Computed values

| Crystal | Case | Theory | Remark | Gallium-69 hyperfine parameter along the principal axis of weakest coupling [MHz] | Intermediate-magnitude principal value of the ⁶⁹Ga hyperfine tensor [MHz] | Principal value of A(⁶⁹Ga) with the greatest magnitude [MHz] |
|---|---|---|---|---|---|---|
| hexagonal GaN | pair made of a Cd substitutional on Ga and a B substitutional on Ga (CdGa–BGa), charge 0, spin 1/2, about C1 symmetry, nucleus: Ga with 4 N at 1.93 to 2.03 Å, 2.03 Å from the atom with the most spin | HSE06 hybrid DFT | the isotropic part lacks core polarization | -86.9 | -89.1 | -90.5 |